First-principles data

| formula | space group | system | method | remark | result |
|---|---|---|---|---|---|
| rhombohedral Hf<sub>4</sub>MoC<sub>3</sub>N<sub>2</sub> | #166 | neutral C vacancy (V<sub>C</sub>) (next to 6 Hf), 30-site supercell, all Δμ = 0 relative to the elemental phases | SG4 | doubtful: it includes the strain energy of another functional's geometry | formation energy 2.24 eV |
| monoclinic Hf<sub>3</sub>ZrTiSe<sub>10</sub> | #8 | 2D form, layer count 2 | DFT (LDA) | doubtful: the gap is so narrow that the bands may be crossed or inverted | calculated minimum direct band gap 0.080 eV |